Hf2MnRh in P4/mmm, (110) slab, 8.9 Å film
functional: HSE06
calculated band gap Eg: 0.00 eV

InLa2Pd2 in P4/mbm, (100) slab, 3.9 Å film
functional: PBEsol
electron work function: 2.63 eV

AlFe2Zr in Immm
functional: HSEsol
remark: doubtful: the cells may be in different spin or electronic states, so their differences needn't come from the stated change
electronic density of states near the Fermi level (within about 0.4 eV): 0.449 states/eV per atom
spin polarization ratio near the Fermi energy: -51.93 %
maximum atom-resolved spin moment: 3.176 μB

AlInN2 in Pmm2, silicon substituting for indium (site 1 of 2), 1 in 12
functional: PBEsol
substitution energy: -2.39 eV